Simulation summary

According to r2SCAN+rVV10, La2CoGaBi (space group P4/mmm) has an incompressibility of 67 GPa.
According to r2SCAN + SOC, Rb₂CuCl₄ (space group Cmce) has an orbital magnetic moment of copper with spins along the a axis of 0.029 Bohr magnetons and a μ_orb of Cu (spins ∥ b) of 0.048 Bohr magnetons.
At the r²SCAN level, BaGe (space group Cmcm) shows a C44 of 11.6 GPa, a C55 of 40.9 GPa and a C66 of 16.5 GPa.
According to r²SCAN, ordered Hf₀.₇₅Ti₀.₂₅O₂ (space group P1̄) has a conduction-band effective mass of 15.00 m₀.
According to r²SCAN, Gd₂Cu₂O₂TeS (space group P4mm) has an effective valence band density of states (300 K) of 9.3e+19 per cm³, a VB1–VB2 splitting in the spin channel of the VBM of 0.00 eV and a separation of the valence-band edges of the two spin channels of 0.01 eV.
At the r²SCAN level, Cs₂RbAmF₆ (space group R3̄m) shows an Am magnetic moment of 5.37 Bohr magnetons.
At the r2SCAN+rVV10 level, EuGdAuTe₃ (space group P2₁/m) shows a 5d orbital population per Eu atom (occupied states) of 1.5, a 4f orbital population per Eu atom (occupied states) of 6.9, an occupied Eu 4f band center relative to the Fermi level of -0.16 eV, a 5d orbital population per Gd atom (occupied states) of 2.0, a 4f orbital population per Gd atom (occupied states) of 7.1 and an occupied Gd 4f band center relative to the Fermi level of -6.09 eV.
At the r2SCAN + SOC level, Cs₂SeOF₄ (space group Cmcm) shows a valence-band spin splitting of 0.00 meV, a valence-band spin-splitting constant of 0.00 eV Å, a conduction band spin-splitting energy of 0.00 meV and a spin-splitting parameter α of the conduction band of 0.00 eV Å.
According to r2SCAN+rVV10, Ba₂RuZnN (space group P4/mmm) has an enthalpy of formation of -0.34 eV atom⁻¹.
According to r²SCAN, ScHfCo₂ (space group Fm3̄m) has a 3d orbital population per Sc atom (occupied states) of 2.0, an occupied Sc 3d band center relative to the Fermi level of -2.07 eV, a 5d orbital population per Hf atom (occupied states) of 3.2, an occupied Hf 5d band center relative to the Fermi level of -2.30 eV, a 3d orbital population per Co atom (occupied states) of 7.8 and an occupied Co 3d band center relative to the Fermi level of -2.06 eV.
According to r2SCAN shifted to the HSE06 gap, CuZn₄(TeO₃)₄Cl₂ (space group P1̄) has a direct absorption onset at α = 1 μm⁻¹ of 3.84 eV, a calculated offset of the absorption onset above the band gap of 0.06 eV, a direct absorption onset at α = 10 μm⁻¹ of 5.97 eV, an α at 589 nm (direct transitions only) of 0.00 per μm and an ideal PCE at 0.5 μm absorber thickness (direct transitions only) of 0.1 %.
According to r²SCAN, Nb₃Mo₇ (space group C2/m) has a small-sphere absorption in water over the 400–700 nm range of 10 μm²/μm³ and a small-sphere absorption in water over the 700–1350 nm range of 3.7 μm²/μm³.
According to r²SCAN, Mg₂TaPd₃Sb₃ (space group Cc) has a calculated lowest direct bandgap including spin-orbit interaction of 0.64 eV.
According to r²SCAN, ZnBeSe₂ (space group Pmc2₁) has a ⟨V_Bader⟩(Zn) of 14.2 Å3, a ⟨V_Bader⟩(Be) of 2.4 Å3 and a ⟨V_Bader⟩(Se) of 31.4 Å3.
According to r²SCAN, SrRhAlSi2 (space group I-4m2) has an imaginary part of the interband dielectric function at 0.5 eV of 27, an imaginary part of the interband dielectric function at 0.75 eV of 23, an imaginary part of the interband dielectric function at 1 eV of 23, an imaginary part of the interband dielectric function at 1.25 eV of 20, an imaginary part of the interband dielectric function at 1.5 eV of 15 and an imaginary part of the interband dielectric function at 2 eV of 18.
At the r²SCAN level, VFe₄Pd₅ (space group P4/mmm) shows a V 3d contribution to N(EF) in states per eV per V atom of 1.55, a Fe 3d contribution to N(EF) in states per eV per Fe atom of 0.79 and a Pd 4d contribution to N(EF) in states per eV per Pd atom of 0.22.
At the r2SCAN+rVV10 level, PbSnS₃ (space group Pnma) shows a conduction-band effective mass of 0.57 m₀.
According to r²SCAN, CoPtGe₂ (space group Pmc2₁) has a CIE L* of 78, an a* of 0.00, a b* coordinate in CIELAB colour space of 4 and a colour coordinate C* (CIELAB) of 4.
According to r2SCAN+U+rVV10, BaFeCl₄ (space group I4₁22) has an energy above the hull (EAH) of 82 meV atom⁻¹ and a volumetric mass density of 2.89 g/cm^3.
At the r²SCAN level, ZnHfN₂ (space group I4₁/amd) shows an energy offset between the first and second valence bands of 0.00 eV.
At the r²SCAN level, Zr₂NiAl (space group P1̄) shows a small-sphere absorption in water over the 400–700 nm range of 16 μm²/μm³ and a small-sphere absorption in water over the 700–1350 nm range of 4.7 μm²/μm³.
According to r²SCAN, KCuMnSe₂S (space group Cmcm) has a Drude plasma frequency of 2.18 eV, an rms electron group velocity at EF of 3.40 ×10⁵ m/s, a ρλ of 36.6 ×10⁻¹⁶ Ω m², a smallest principal plasma frequency of 1.17 eV, a plasma frequency along the direction where it is highest of 2.79 eV and a product of bulk resistivity and mean free path (ρ0λ) along the optimal axis of 22.9 ×10⁻¹⁶ Ω m².
At the r²SCAN level, Ag₂AuAl (space group P4/nmm) shows a CIE L* of 88, an a* of -2, a b* coordinate in CIELAB colour space of 0.00 and a colour coordinate C* (CIELAB) of 2.
At the r²SCAN level, Y₃Ir₂Si₄ (space group C2/m) shows a CIE L* of 73, an a* of 1, a b* coordinate in CIELAB colour space of 2 and a colour coordinate C* (CIELAB) of 3.